Computed values

compound, system, functional, result
(0001) hexagonal close-packed Rh surface, 6.6 Å slab, DFT-LDA, density of states within about 0.2 eV of the Fermi level 2.183 states/eV per atom
Co, "thin film exposing the (0001) face, ~8 Å thick, outermost Co replaced by Pd", r²SCAN, density of states within about 0.2 eV of the Fermi level 0.825 states/eV per atom; spin polarisation near the Fermi level -58.65 %; largest spin moment on one atom 2.010 μB